Computed values

PBEsol predicts that TaAg3Pt (Cm) (remark: doubtful: the cell and its end members may not have kept one structure) has a mixing energy relative to TaAg4 and TaPt4 in the I4/m structure of -125.4 meV atom⁻¹.